With r²SCAN, we obtain for lanthanum- and germanium-doped Pca2_1 ZrO$_2$ with the two dopants on 12.5% and 6.25% of the cation sites respectively and 3.12% of the O sites vacant for charge compensation (stress-free, one quasi-random Zr26La4Ge2O62 cell, single domain, axis 1 the long one and 3 along the polarization as counted from fluorite) (remark: not checked against measurements; the polar phase is strongly distorted; a more distorted form of the stress-free polar phase is lower) a piezoelectric constant d33 of -0.7 pm/V, a piezoelectric constant d31 of -3.3 pm/V, a piezoelectric constant d32 of -1.0 pm/V, a piezoelectric constant d15 of 0.3 pm/V, a piezoelectric constant d24 of 17.1 pm/V and a piezoelectric constant d33,f of a clamped film (along c) of -2.00 pm/V. With r²SCAN, we obtain for wurtzite Al$_{0.67}$Sc$_{0.33}$N co-doped with Mg on 8.33% of cation sites and O on 8.33% of anion sites (stress-free, one quasi-random Al28Sc16Mg4N44O4 cell, single domain) (remark: the same calculation in r2SCAN+rVV10 missed its lab check) a piezoelectric constant d33 of 31.0 pm/V, a piezoelectric constant d31 of -10.9 pm/V, a piezoelectric constant d15 of -2.2 pm/V and a piezoelectric constant d33,f of a clamped film (along c) of 15.54 pm/V. With PBEsol, we obtain for wurtzite Al$_{0.83}$Sc$_{0.17}$N with 12.5% Y on the cation sublattice (stress-free, one quasi-random Al34Sc8Y6N48 cell, single domain) (remark: the same calculation in r2SCAN+rVV10 missed its lab check) a piezoelectric constant d33 of 21.4 pm/V, a piezoelectric constant d31 of -8.2 pm/V, a piezoelectric constant d15 of -3.5 pm/V and a piezoelectric constant d33,f of a clamped film (along c) of 11.58 pm/V. Calculations on lanthanum- and aluminum-doped Pca2_1 Hf$_{0.5}$Zr$_{0.5}$O$_2$ with the two dopants on 6.25% and 6.25% of the cation sites respectively and 3.12% of the O sites vacant for charge compensation (stress-free, one quasi-random Hf14Zr14La2Al2O62 cell, single domain, axis 1 the long one and 3 along the polarization as counted from fluorite) with r²SCAN (remark: not checked against measurements; the polar phase is strongly distorted) yield a piezoelectric constant d33 of -2.5 pm/V, a piezoelectric constant d31 of 0.1 pm/V, a piezoelectric constant d32 of -4.7 pm/V, a piezoelectric constant d15 of -3.7 pm/V, a piezoelectric constant d24 of 16.1 pm/V and a piezoelectric constant d33,f of a clamped film (along c) of -4.00 pm/V. Calculations on wurtzite GaN with La on 41.7% of the cation sites (stress-free, one quasi-random Ga28La20N48 cell, single domain) with LDA (remark: the same calculation in r2SCAN+rVV10 missed its lab check; uncertain, as one strain is very soft) yield a piezoelectric constant d33 of 22.5 pm/V, a piezoelectric constant d31 of -13.9 pm/V and a piezoelectric constant d15 of -26.8 pm/V. Calculations on wurtzite AlN with B on 12.5% of the cation sites and Y on 12.5% of the cation sites (stress-free, one quasi-random Al36B6Y6N48 cell, single domain) with PBEsol (remark: the same calculation in r2SCAN+rVV10 missed its lab check) yield a piezoelectric constant d33 of 11.7 pm/V, a piezoelectric constant d31 of -5.1 pm/V, a piezoelectric constant d15 of -5.6 pm/V and a piezoelectric constant d33,f of a clamped film (along c) of 6.38 pm/V. With HSE06, we obtain for lanthanum- and scandium-doped Pca2_1 HfO$_2$ with the two dopants on 6.25% and 6.25% of the cation sites respectively and 3.12% of the O sites vacant for charge compensation (stress-free, one quasi-random Hf28La2Sc2O62 cell, single domain, axis 1 the long one and 3 along the polarization as counted from fluorite) (remark: not checked against measurements) a piezoelectric constant d33 of -2.2 pm/V, a piezoelectric constant d31 of -3.8 pm/V, a piezoelectric constant d32 of -2.5 pm/V, a piezoelectric constant d15 of -4.7 pm/V, a piezoelectric constant d24 of 4.8 pm/V and a piezoelectric constant d33,f of a clamped film (along c) of -3.88 pm/V. With r²SCAN+rVV10, we obtain for aluminum- and silicon-doped Pca2_1 HfO$_2$ with the two dopants on 12.5% and 6.25% of the cation sites respectively and 3.12% of the O sites vacant for charge compensation (stress-free, one quasi-random Hf26Al4Si2O62 cell, single domain, axis 1 the long one and 3 along the polarization as counted from fluorite) (remark: not checked against measurements; uncertain, as one strain is very soft) a piezoelectric constant d33 of -4.3 pm/V, a piezoelectric constant d31 of 0.1 pm/V, a piezoelectric constant d32 of -3.3 pm/V, a piezoelectric constant d15 of -4.4 pm/V and a piezoelectric constant d24 of 16.6 pm/V. With HSE06, we obtain for Pca2_1 ZrO$_2$:V with 12.5% V and 3.12% charge-compensating vacancies, both on the cation sublattice (stress-free, one quasi-random Zr27V4O64 cell, single domain, axis 1 the long one and 3 along the polarization as counted from fluorite) (remark: not checked against measurements; the polar phase is strongly distorted; uncertain, as one strain is very soft) a piezoelectric constant d33 of -3.6 pm/V, a piezoelectric constant d31 of -1.4 pm/V, a piezoelectric constant d32 of -12.4 pm/V, a piezoelectric constant d15 of -10.6 pm/V and a piezoelectric constant d24 of 14.0 pm/V. With HSE06, we obtain for wurtzite AlN with Ca on 4.17% of the cation sites and Ge on 4.17% of the cation sites (stress-free, one quasi-random Al44Ca2Ge2N48 cell, single domain) (remark: the same calculation in r2SCAN+rVV10 missed its lab check) a piezoelectric constant d33 of 5.6 pm/V, a piezoelectric constant d31 of -2.3 pm/V, a piezoelectric constant d15 of -3.0 pm/V and a piezoelectric constant d33,f of a clamped film (along c) of 4.19 pm/V. With r²SCAN+rVV10, we obtain for wurtzite GaN with Gd on 16.7% of the cation sites (stress-free, one quasi-random Ga40Gd8N48 cell, single domain) (remark: this method missed its lab check) a piezoelectric constant d33 of 6.6 pm/V, a piezoelectric constant d31 of -3.2 pm/V, a piezoelectric constant d15 of -4.9 pm/V and a piezoelectric constant d33,f of a clamped film (along c) of 4.17 pm/V. With r²SCAN+rVV10, we obtain for wurtzite AlN with 37.5% Sc on the cation sublattice (stress-free, one quasi-random Al30Sc18N48 cell, single domain) a piezoelectric constant d33 of 28.3 pm/V, a piezoelectric constant d31 of -10.2 pm/V, a piezoelectric constant d15 of -2.3 pm/V and a piezoelectric constant d33,f of a clamped film (along c) of 13.59 pm/V.